compound & space group & system & method & computed bandgap energy [eV] \\
\hline
PbZrO3 & P21/m & +1.2% uniaxial strain along [010] & hybrid DFT (HSE06) & 3.9 \\